MgZnSi2P4 [I-4], Sn substituting for P, 1 in 16 by BEEF-vdW → M_tot per cell 0.999 μ_B, max. atomic spin moment ms 0.272 μ_B
CrHO₂ [Cc], neutral native oxygen interstitial, 32-atom cell by DFT-PBEsol (remark: doubtful: it relaxed to a cell whose proportions differ from the given one's by over 8%) → M_tot per cell 0.000 μ_B, max. atomic spin moment ms 2.425 μ_B